Crystal; Symmetry; System; Method; Remark; Result
Mg2FeCo3; R-3m; cobalt-site gallium, 1 in 12; r²SCAN; doubtful; total spin magnetic moment of the cell 26.22 μB
FeGa5; I4/mcm; gallium-site zinc (2-fold site), 1 in 20; WC; doubtful; total spin magnetic moment of the cell 2.755 μB
Rb3IrO4; I4/mmm; iridium-site platinum, 1 in 4; HSE; doubtful: the cells may be in different spin or electronic states, so their differences needn't come from the stated change; total spin magnetic moment of the cell 3 μB
ZnSnO3; R32; neutral fluorine interstitial, 40-atom cell; r2SCAN+D3(BJ)-ATM; -; "total spin magnetic moment of the cell 1 μB; highest spin magnetic moment among all atomic sites 0.080 μB"
Ti2WCo; P4/mmm; neutral cobalt vacancy, 32-atom cell; r²SCAN; doubtful; total spin magnetic moment of the cell 1.367 μB
ZrTiS4; C2/m; Br substituting for S (next to 2 Ti and 1 Zr), 1 in 24; r2SCAN+D3(BJ)-ATM; doubtful; "total spin magnetic moment of the cell 0.431 μB; highest spin magnetic moment among all atomic sites 0.173 μB"
delafossite ScCuO2; R-3m; scandium-site calcium, 1 in 7; r2SCAN+D3(BJ); -; "total spin magnetic moment of the cell 1 μB; highest spin magnetic moment among all atomic sites 0.136 μB"
scrutinyite-type SnO2; -; tin-site lutetium, 1 in 8; PBEsol+D3(BJ); -; "total spin magnetic moment of the cell 1 μB; highest spin magnetic moment among all atomic sites 0.157 μB"